Simulation summary

When beta-MoGe2 is calculated with PBEsol, the B0 is 180 GPa. We ran MACE-MPA-0 (machine-learned potential) on SrFeSb2O6 [R3] and found that its B0 is 38 GPa. When Cs2BiF6 [Fm-3m] is calculated with SevenNet-0 (machine-learned potential), the B0 is 9 GPa. When Nb2GaC [R-3m] is calculated with SevenNet-0 (machine-learned potential), the B0 is 158 GPa. When NiIr2Cu21 [P2/m] is calculated with PET-OMat-S (machine-learned potential), the B0 is 157 GPa. We ran GFN1-xTB (tight binding) on SnGe4Si7 [P3m1] and found that its B0 is 77 GPa. We ran r2SCAN on MgZn4S3Se2 [Imm2] and found that its B0 is 69 GPa. When MoO2 [R3m] is calculated with rev-vdW-DF2, the B0 is 103 GPa.